- tetragonal Nb3Si2(110)/trigonal CaSb2O6(10-11) interface: r²SCAN+rVV10 shortest nearest-neighbor distance across the interface 1.70 Å, interface dipole Δ -0.142 eV
- cubic TiRu(100)/tetragonal FeF2(110) interface: r²SCAN+rVV10 shortest nearest-neighbor distance across the interface 1.97 Å
- I4/mmm SnF4(001) on Fm-3m PbS(110), fit 2: r²SCAN+rVV10 interfacial work of separation 0.432 J/m^2, shortest nearest-neighbor distance across the interface 2.74 Å, interface dipole Δ 2.40 eV
- Os(0001) in contact with N-terminated Ta2N(11−21): r²SCAN+rVV10 interfacial work of separation 3.47 J/m^2, metal–substrate work of adhesion W_a (not exceeding 2σ_metal) 3.47 J/m^2, wetting angle θ 92.7 degrees, equilibrium interface separation d_eq 1.62 Å
- hexagonal MoS2(0001)/orthorhombic BaTiO3(100) interface: r²SCAN+rVV10 interfacial work of separation 0.529 J/m^2, shortest nearest-neighbor distance across the interface 2.81 Å, interface dipole Δ -0.270 eV
- monoclinic ScAl3N4(010) [wurtzite (11-20)] on top of tetragonal Ga2AsP(100) [zincblende (110)]: r²SCAN+rVV10 with HSE06 band edges valence band offset ΔE_v (positive if lower in the substrate) -1.77 eV, conduction band offset ΔE_c (positive if lower in the substrate) 1.51 eV
- P-3m1 SrZn2As2(0001) on R-3 SbI3(0001): r²SCAN+rVV10 with HSE06 band edges valence band offset ΔE_v (positive if lower in the substrate) 2.20 eV, conduction band offset ΔE_c (positive if lower in the substrate) 1.10 eV
- orthorhombic vanadium hemicarbide: DFT (r2SCAN) crystal density 5.84 g/cm^3, decomposition energy (negative if stable) 9 meV atom⁻¹, E_coh 6.22 eV per atom, N(E_F) 0.46 per eV per atom [experiment: V2C (Fe2N type, P63/mmc): density = 5750 kg/m³]